DFT results

formula	space group	system	theory	remark	formation enthalpy [eV]
Al$_2$Ga$_3$InN$_6$	C222	neutral Ga interstitial, 24-atom supercell, referenced to the pure elements	LDA	doubtful: it includes the strain energy of another functional's geometry	7.33
MnKCO$_3$F	P-6c2	neutral O-site vacancy, 42-atom supercell, referenced to the pure elements	r2SCAN	not the ground state	4.50
CsYCdBr6	P312	neutral Br interstitial, 27-atom cell, from the pure elements	PBEsol	-	0.46
NbTi5Si6	Immm	neutral Ti vacancy (site 2 of 3), 24-atom cell, from the pure elements	PET-MAD-S 1.6 (machine-learned potential)	-	1.73
PuSe	Pm-3m	neutral Pu-site vacancy, 32-atom cell, Se-rich growth conditions	r2SCAN	-	-2.32
SrCaIr2Si2	P4mm	neutral Ca-on-Sr antisite, 24-atom cell, from the pure elements	r2SCAN-L	doubtful: it includes the strain energy of another functional's geometry	-0.04
ordered In$_{0.125}$Ga$_{0.25}$Al$_{0.625}$N	Pmm2	neutral Al-site vacancy (site 3 of 4), 32-atom supercell, referenced to the pure elements	TM	doubtful: it includes the strain energy of another functional's geometry	6.90
AlIn$_2$Mg$_9$	P4/mmm	neutral Mg-site vacancy (site 1 of 4), 48-atom supercell, referenced to the pure elements	r2SCAN+SOC	doubtful: it includes the strain energy of another functional's geometry	0.84
Cu$_3$PdLa$_3$	Imm2	neutral Cu-site vacancy (next to 2 Cu), 35-atom supercell, referenced to the pure elements	r2SCAN	-	0.85
Rb2KCu3As2	R-3m	neutral K-on-Rb antisite, 32-atom cell, from the pure elements	LDA	doubtful: it includes the strain energy of another functional's geometry	-0.06
ordered Hf$_{0.25}$Zr$_{0.75}$SSe	P1	neutral Se interstitial, 24-atom supercell, referenced to the pure elements	HSE06+D3(BJ)	doubtful: it includes the strain energy of another functional's geometry	1.23
Al$_3$CuY$_3$	P-1	neutral Cu-site vacancy, 28-atom supercell, referenced to the pure elements	HSE06	doubtful: it includes the strain energy of another functional's geometry	1.89
Hf$_6$SiBi$_2$	P31m	neutral Bi-site vacancy, 27-atom supercell, referenced to the pure elements	PBEsol	-	3.10
Cu4MnSi2S7	P1	neutral S vacancy (site 2 of 4), 28-atom cell, from the pure elements	PET-OMat-S (machine-learned potential)	-	2.60
Pt4Pd5Ge4	P-1	neutral Pt vacancy, 26-atom cell, from the pure elements	MS2	doubtful: it includes the strain energy of another functional's geometry	1.00
cubic BaF$_2$	Fm-3m	neutral H interstitial defect, 24-atom cell, Ba-rich growth conditions	HSE06	-	2.39
Cd$_6$S$_4$SeTe	R3	neutral Cd-site vacancy (next to 4 S), 24-atom supercell, referenced to the pure elements	mBEEF	doubtful: it includes the strain energy of another functional's geometry	4.20
TiSiO4	P-421m	neutral O interstitial, 48-atom cell, from the pure elements	PBEsol	-	1.96
ordered Ga$_{0.25}$Al$_{0.75}$P$_{0.5}$As$_{0.5}$	R3m	neutral Ga-site vacancy, 32-atom supercell, referenced to the pure elements	HSE06	doubtful: it includes the strain energy of another functional's geometry	5.15
Ti$_2$LaCaO$_6$	R32	neutral Ti-site vacancy, 40-atom supercell, referenced to the pure elements	r2SCAN	doubtful: it includes the strain energy of another functional's geometry	3.80
Mg2Zn4S5Se	Cm	neutral Zn-on-Mg antisite (site 2 of 2), 36-atom cell, from the pure elements	r2SCAN+D3(BJ)	-	1.38
SrKBrI$_2$	Cmcm	neutral antisite Sr on the I sublattice, 30-atom supercell, referenced to the pure elements	PET-OMat-S+D3(BJ) (machine-learned potential)	-	5.17
In3Al2NP4	Cm	neutral P vacancy (next to 2 Al and 2 In), 30-atom cell, from the pure elements	r2SCAN	-	3.07
InZr$_4$C$_2$Se	P-6m2	neutral C-site vacancy, 32-atom supercell, referenced to the pure elements	PBEsol	-	3.27